Simulation summary

With DFT-HSE06, we obtain for TlY(BO$_3$)$_2$ (space group #148) a volume of 11.7 Å3/atom.
Calculations on silicon substituting for phosphorus in zinc-blende boron phosphide with r²SCAN, against HSE06's band edges yield a depth of the deepest CTL from the closest band edge of 0.21 eV and a depth of the impurity acceptor level above the top of the valence band of 0.21 eV.
With DFT-r2SCAN, we obtain for the (110) surface of Ta3Ni2 (space group I4/mmm) (no spin) a surface energy of 2.61 J m⁻².
With r²SCAN+U, we obtain for Ca$_4$MnO$_5$ (space group #87) a modulus of rigidity (G) of 79 GPa and an elastic modulus of 195 GPa.
With DFT-r2SCAN, we obtain for La12Ni23Rh36Au (space group P-6m2) a modulus of rigidity (G) of 71 GPa and an elastic modulus of 189 GPa.
Calculations on CaZn$_2$Sb$_2$ (space group #164) with DFT-r2SCAN yield a modulus of rigidity (G) of 20 GPa and an elastic modulus of 53 GPa.
Calculations on a (11-21) slab of CdZn$_4$S$_5$ (space group #156) with DFT-r2SCAN (remark: may be polar) yield a surface energy of 0.51 J m⁻².
With r²SCAN+rVV10, we obtain for BiScTe$_3$ (space group #160) an elongation of the Wulff shape of 1.